Computed values

1. near-interface V_O–H defect in the m-HfO2(001)/a-SiO2 stack, z = 0.8 Å into m-HfO2, with z = 0 at interface 2: HSE06 (remark: one site in one model; this method missed its lab check) thermodynamic transition level ε(+1/0) referenced to the valence band maximum of monoclinic HfO2 4.93 eV